First-principles data

HISS run on Hf2ZrGa3 (Cmmm) finished: mean atomic volume = 18 Å³/atom
r2SCAN meta-GGA run on Na2MgSiTe4 (#121) finished: mean atomic volume = 30 Å³/atom
PET-OMat-S (machine-learned potential) run on Ta3Cr5 (#123) finished: lowest q = 0 optical phonon frequency ν_opt (minus sign if imaginary) = 58.44 cm⁻¹
DFT (PBEsol) run on La2PtNiB2N2 (P-4m2) finished: elastic tensor component C33 = 301.5 GPa, elastic tensor component C44 = 74.57 GPa, Voigt-Reuss-Hill Poisson ratio ν_VRH = 0.303, longitudinal wave velocity of the polycrystalline aggregate = 5.585 km/s, shear sound speed (polycrystalline) = 2.968 km/s, Debye temperature from elastic wave velocities = 415.9 K
DFT-LDA run on In4AsP3 (#221) finished: density of states N(E) averaged over approximately E_F ± 0.2 eV = 0.592 states/eV per atom
HSE06 hybrid DFT run on GdPd2In (Fm-3m) finished: calculated VBM–CBM gap = 0.0 eV
DFT (PBEsol) run on GeS2 (germanium disulfide) (#122), +3% biaxial strain in the (001) plane, other dimensions held finished: lowest q = 0 optical phonon frequency ν_opt (minus sign if imaginary) = 84.13 cm⁻¹
HSE06 hybrid DFT run on Si2S3O (#5), +3% biaxial strain in the (010) plane finished: lattice parameter a = 9.937 angstrom, unit-cell parameter b = 5.634 angstrom, lattice constant c = 5.422 angstrom, density = 2.131 g/cm^3, mean NN distance = 1.886 angstrom, smallest first-neighbour distance of sulfur = 2.123 angstrom
DFT-LDA run on ScPdAs (#216) finished: bulk modulus B = 130 GPa
OFR2 run on AgRu7 (#123) finished: density of states N(E) averaged over approximately E_F ± 0.2 eV = 1.022 states/eV per atom
r2SCAN meta-GGA run on CdN2 (P6/mmm) finished: density of states N(E) averaged over approximately E_F ± 0.2 eV = 0.259 states/eV per atom, average Fermi velocity = 3.681 10⁵ m/s
DFT (PBEsol) run on Gd3Pd2Rh4In3 (#44) finished: average distance d_avg from Rh to the 8 nearest atoms = 2.869 angstrom